[HSE06 hybrid DFT] Au9Ni2Li [P-3m1], cell parameters taken from LiPd2Au9: calculated VBM–CBM gap = 0.00 eV
[TASK] IrBaNaH6 [F-43m]: calculated VBM–CBM gap = 4.48 eV
[M08-SO] K4RbCsTe2H2 [I4/mmm], ε = -4.5% along [110], all other strain components zero: calculated VBM–CBM gap = 4.65 eV
[r2SCAN+SOC] CuAuLa2 [Fm-3m]: calculated VBM–CBM gap = 0.00 eV
[r2SCAN meta-GGA] Cu4Mo [I4/m], cell parameters taken from MoNi4: calculated VBM–CBM gap = 0.00 eV
[r2SCAN+rVV10+SOC] HfPt4Se9Te [P3m1], +1.6% biaxial strain in the (0001) plane: calculated VBM–CBM gap = 0.00 eV
[DFT (PBEsol)] GaCoNi2 [F-43m]: calculated VBM–CBM gap = 0.00 eV
[HSE06 hybrid DFT] NbPbNO2 [I4cm]: calculated VBM–CBM gap = 1.90 eV
[PBEsol+D3(BJ)] Ag2BaSiSe4 [I-42m], +1.5% (001) biaxial strain (remark: doubtful: the gap is so narrow that the bands may be crossed or inverted): calculated VBM–CBM gap = 0.03 eV [expt.: unstrained Ag2BaSiSe4 (tetragonal, I-42m): band gap 1.83 eV]
[r2SCAN50] Cu2CdSnSSe3 [Cm]: calculated VBM–CBM gap = 3.57 eV
[optB88-vdW] HgSe [R3m]: calculated VBM–CBM gap = 0.00 eV [expt.: HgSe (F-43m): band gap 0.0 eV (zero-gap material)]
[DFT-LDA] Pd4GeSi [P4mm], cell parameters taken from Ni4GeSi: calculated VBM–CBM gap = 0.00 eV
[HSE06 hybrid DFT] Al2GaAs3 [C222], cell parameters taken from GaAl2P3: calculated VBM–CBM gap = 1.90 eV
[DFT (PBEsol)] Zn3PtMg2 [R-3m]: calculated VBM–CBM gap = 0.00 eV
[MS2] GeSi7 [I-42m]: calculated VBM–CBM gap = 0.92 eV
[HSE06 hybrid DFT] B5PAs2Sb2 [Imm2]: calculated VBM–CBM gap = 1.35 eV
[HISS] CdAgCuGeS2Te2 [C2], cell parameters taken from CuAgCdSiS2Te2: calculated VBM–CBM gap = 1.17 eV
[GW (G0W0@r2SCAN)] AgNaSeTe2 [C2/c] (remark: doubtful): calculated VBM–CBM gap = 0.53 eV
[HSE06 hybrid DFT] tin(II) oxide [P63mc]: calculated VBM–CBM gap = 1.77 eV [expt.: SnO (P4/nmm): band gap 0.7 eV (indirect, approximate)]
[HSE06 hybrid DFT] SnAuPd4 [C2/m], uniaxially strained by -1.5% along [001]: calculated VBM–CBM gap = 0.00 eV
[HSE06 hybrid DFT] CdBe3Se2Te2 [R3m]: calculated VBM–CBM gap = 2.48 eV
[HSE06 hybrid DFT] Ga3BP3Sb [Amm2]: calculated VBM–CBM gap = 1.57 eV
[WC] AgCaSi3 [I4mm]: calculated VBM–CBM gap = 0.00 eV
[BLYP] IrMo2Si3 [P4/mmm]: calculated VBM–CBM gap = 0.00 eV